DFT results

Formula, Symmetry, Case, Theory, Remark, Result
K24Ag7TiF48, P-1, -, r2SCAN, the magnetic order is undecided, maximum magnetic moment on an individual atom 0.96 Bohr magnetons; net magnetization 0.08 T; FM stabilisation energy against the most favourable competing order -1 meV per magnetic atom
(001)-oriented TaVW surface, P4/nmm, -, r2SCAN, -, E_surf 2.81 J/m²
Ti16Ga8Ge16Si8H, Pmm2, no spin, r2SCAN, -, D_calc 6.04 g cm⁻³; cohesive energy 4.51 eV per atom; total DOS at the Fermi energy 0.273 per eV per atom
langasite-type La3Ga5SnO14, -, -, PBEsol, -, high-frequency relative permittivity 4.16; frequency of the softest optical mode at the Brillouin-zone center -32 1/cm; highest Γ-point phonon frequency including LO–TO splitting 728 1/cm
CuAu-ordered Ga0.5Al0.5As, -, -, HSE06+D3, -, calculated E_gap 1.96 eV
(110)-oriented KSn3Te4 surface, Cmmm, -, r2SCAN+rVV10, -, E_vac − EF 3.00 eV
NaAs, P212121, -, r2SCAN, -, mean atomic volume 24.1 Å3/atom
TlIn3S5, C2/m, -, r2SCAN+rVV10, -, enthalpy of formation -0.76 eV per atom
ordered Mg0.75Hg0.25Te, R3m, -, r2SCAN, -, optical dielectric constant calculated with r2SCAN 6.43
Ca2ZrO4, Pbam, -, r2SCAN, -, D_calc 4.23 g cm⁻³; energy above the convex hull of competing phases -7 meV per atom; cohesive energy 6.52 eV per atom
(123)-oriented Ca3Pd2Ga9 surface, Immm, -, r2SCAN, -, E_surf 0.99 J/m²
Ca16Mg7ReBi16, P1, -, r2SCAN+rVV10, -, enthalpy of formation -0.79 eV per atom
Co20Ga3B6, Fm-3m, (110) surface, r2SCAN, -, E_surf 2.38 J/m²
Ag7Au2, P-31m, -, r2SCAN, -, shear modulus 29 GPa; Young's modulus 81 GPa
ordered BeSn0.5Ge0.5P2, I-4, -, HSE06, -, calculated smallest direct gap 1.83 eV; calculated energy gap including spin-orbit interaction 1.58 eV
GdNiGa4, Cmcm, -, r2SCAN, -, shear modulus 53 GPa; Young's modulus 135 GPa
(001)-oriented Ag2HgSiSe4 surface, I-42m, -, r2SCAN+rVV10, may be polar, E_surf 1.05 J/m²
epsilon-Bi2O3, Pccn, -, "the study of doping limits (r2SCAN, against HSE06's band edges)", -, E_CBM − E_pin for n-type doping 0.51 eV; E_pin(p-type) − E_VBM 1.16 eV
(0001)-oriented BaZr(BO3)2 surface, R-3c, -, "G0W0@r2SCAN, with the vacuum from r2SCAN", about 2.8 eV more on a face of like energy, depth of the G0W0 quasiparticle conduction band edge below the vacuum level -1.21 eV; G₀W₀ ionization energy (IE) of the lowest-energy facet 5.94 eV
SrWN3, C2/c, -, r2SCAN+rVV10, -, net magnetization 0.00 μB per atom
(211)-oriented Dy3Se4 surface, I-43d, -, r2SCAN+rVV10, -, E_surf 0.74 J/m²
ZnBeSe2, I-42d, -, r2SCAN, -, D_calc 4.88 g cm⁻³; energy above the convex hull of competing phases 10 meV per atom; cohesive energy 3.47 eV per atom
La32PN31, Pm-3m, -, r2SCAN, -, mean atomic volume 18.9 Å3/atom
Pt8Te, I4/mmm, (112) surface, r2SCAN, -, E_surf 0.99 J/m²